We ran DFT-HSE06 on a Ge3≡Ge• dangling bond near the GeO2/Ge(110) interface (0.9 Å into the Ge from interface 1, Fermi level at the VBM of Ge, against H2 molecules) (remark: one site in one model; not checked against measurements) and found that its defect formation energy at charge +1, measured from the H-passivated configuration of the site is 1.06 eV, its defect formation energy at charge 0, measured from the H-passivated configuration of the site is 0.83 eV and its defect formation energy at charge -1, measured from the H-passivated configuration of the site is 0.94 eV.